compound	space group	functional	result
cubic Sr2Br3Cl	Pn-3m	r2SCAN+rVV10	volume 31.9 Å³/atom
Na2MgZnH6	R-3	HSE	computed E_gap 2.22 eV
orthorhombic rubidium bisulfide	Pnma	HSE	computed direct gap Eg^dir 4.25 eV
Ga-doped Ge with a doping level of 10^20.58 cm⁻³ and a growth temperature of 900 °C	-	HSE (25% exact exchange in Si, 33% in Ge) defect energies with mass action	log10 of the free hole concentration p in cm⁻³ 20.58; log₁₀ of the solubility C_sol in cm⁻³ 20.72